Simulation summary

amorphous Si4O5N2, reaction Si-O + HF → Si-F + H-O of one molecule with one Si-O bond, at one 1.59 Å bond picked as typical, with the attacked Si bonded to 4 O, and the leaving O to 2 Si at an angle of 128° to the bond / PBE0-D3(BJ) on r2SCAN+rVV10 geometries (remark: the same calculation in r2SCAN+rVV10 missed its lab check on reaction energies; a learned potential made the glass; the attacked bond doesn't fully break) / ΔEr with respect to the isolated gas molecule and the empty glass host (exothermic if < 0) 0.74 eV
zinc-blende SiC, Se_C, defect charge +2, concentration 1e20 cm⁻³, carrier-phonon scattering not included / HSE06 (partly with r2SCAN force constants) + T-matrix and Boltzmann transport (remark: the same calculation in r2SCAN missed its lab check on dopants that give free carriers; the defect's scattering is probably a little low; may not be converged in the phonon mesh) / κL (300 K, defect IFC perturbation only) 363 W/(m·K)
monovacancy on the (321) surface of bcc molybdenum, larger supercell (144 sites), unreconstructed surface / DFT-PBEsol (remark: the same calculation in r2SCAN missed its lab check on pure metals' adatoms; a lower path may exist) / migration energy perpendicular to [-111] 2.57 eV
MgAl2O4 spinel in Fd-3m, interstitial Cl, with the pure elements as reservoirs / hybrid DFT (HSE06) (remark: a lower state may be missing; not converged with the cell's size; not checked against measurements) / E_form (EF at midgap) 6.59 eV / favored charge state for the Fermi level at the gap center 1 e / energy of formation for net charge +3 with the electron chemical potential at the VBM 2.08 eV / energy of formation for net charge +1 with the electron chemical potential at the VBM 3.00 eV
TiSi2(001) (Strukturbericht C54, clean surface), surface Si atom (bonded to Si and Ti, and to 2 O of the adsorbate; 0.4 Å above the adsorbate-free surface's top heavy atom) beside reacted O2 (split into 2 × O (on Si and Ti)), surface coverage 0.64 nm⁻² / r2SCAN+rVV10 (remark: the thin slab distorts; the surface is metastable, as it has a lower form; other products may be lower) / interatomic distance between bonded Si atoms 2.59 Å / length of the Si–Ti bond 2.74 Å / shortest Si(surface)–O(adsorbate) bond length 1.67 Å / largest Si(surface)–O(adsorbate) bond distance 1.77 Å
amorphous In-Ga-Zn oxide (In:Ga:Zn = 5:1:6), Ga atom (neighbours O at 1.81, 1.84 and 1.85 Å; nearest metal In at 2.83 Å; 1.6 Å from the defect) at an O vacancy (charge +1; the missing O was bonded to 2 In and 1 Ga; nearest metals Ga at 1.6 Å, In at 2.0 Å, Zn at 3.2 Å, Zn at 3.3 Å and In at 3.3 Å) / DFT (r2SCAN) (remark: not checked against measurements; a learned potential made the glass; this method's Ga and In couplings were 30 to 70% too small in two measured radicals; the isotropic part lacks core polarization; this form is never the stable one in HSE06) / isotropic average Tr(A)/3 of the ⁶⁹Ga hyperfine tensor 633 MHz / ⁶⁹Ga principal HFCC (smallest in magnitude) 575 MHz / intermediate-magnitude principal component of the gallium-69 hyperfine interaction 578 MHz / largest-magnitude principal component of the gallium-69 hyperfine interaction 746 MHz
substitutional I at a top-layer Al site of the Al-terminated Al3Ta(110) surface, I does not stay on-site when relaxed / BEEF-vdW on rescaled rev-vdW-DF2 geometries (remark: the same calculation in rev-vdW-DF2 missed its lab check on pure metals) / formation energy of substitutional I on the Al site relative to HI(g) − 1/2 H2(g) and Al(s) -0.32 eV / E_segr from a like site at 5.3 Å depth to this site (negative if exothermic) -4.64 eV
initially pristine wurtzite-phase ZnO (10-10) after 1 O → 2 Br exchange at 1.5 O per nm², reaction O(surface) + 2 HBr(g) → 2 Br(surface) + H2O(g), surface unit cell of 1.34 nm² / HSE06//r2SCAN+rVV10 (remark: not checked against measurements) / integral reaction energy at this coverage, averaged from zero coverage -2.52 eV / coverage-averaged reaction energy, 0.7 nm⁻² → this coverage -2.53 eV
amorphous Al2O3 with 7.2 OH/nm², H2 adsorbed on a full inhibitor layer of methanethiol (bound by MeSH + OH* → CH3S* + H2O; 4.5 per nm²), at a gas pressure of 10 Pa, in a 1.11 nm² simulation cell / transition-state theory on rev-vdW-DF2//r2SCAN+rVV10 (remark: r2SCAN+rVV10 missed its lab check on layers' densities and losses; one patch of a glass that a learned potential made; the slab has a lower form) / log10 θ_mol,eq (fractional, non-reactive) at 250 °C -7.6
P-substituted 2H-WS2 (P63/mmc, 2.08% of S replaced, N_P = 7.7×10²⁰ cm⁻³), layered bulk, periodic dopants (q = 0), undoped r2SCAN+rVV10 cell, w/o SOC / TASK on r2SCAN+rVV10 geometries (remark: the same calculation in HSE06 missed its lab check) / optical hole mass with EF shifted rigidly in the undoped host bands to give the same hole count 0.760 m₀ / bare plasma frequency ωp of the pristine host under rigid-band p-type doping to the same carrier density 1.18 eV
NH2/NH3-terminated AlN(0001) (3:1, one adsorbate on each top Al atom), surface N atom (bonded to H, N and Al; accepting 2 H bonds from N, donating an H bond to N; level with the adsorbate-free surface's top heavy atom) beside reacted XeF2 (split into Xe (with no bond to the surface), F (with no bond to the surface) and F (on Al)), surface coverage 1.00 nm⁻² / HSE06 ΔSCF on r2SCAN+rVV10 geometries (remark: its lab check passed, but had no case like this; the slab has an unscreened polarization field; the slab's own field lowers the top's lines by roughly 0.55 eV against the substrate's; other products may be lower) / N 1s core ionization energy (relative to the vacuum level of the surface with no adsorbate, calibrated using one experimental peak) 402.10 eV / nitrogen 1s core-electron binding energy shift (ΔCEBE) from the same level in the substrate 1.34 eV
amorphous mixed oxide of indium, gallium and zinc in the atomic proportions 2:2:1, O atom (bonded to 2 In and 1 Ga; 2.71 Å from the defect) at interstitial H (charge -1; as H on metal; nearest metals In at 1.8 Å, In at 2.1 Å, Ga at 3.3 Å, Zn at 3.4 Å and In at 3.6 Å) / LAK on r2SCAN geometries (remark: such values missed their lab check; a learned potential made the glass; usually not the lowest form at this charge) / ¹⁷O quadrupole coupling C_Q (eQV_zz/h) 4.84 MHz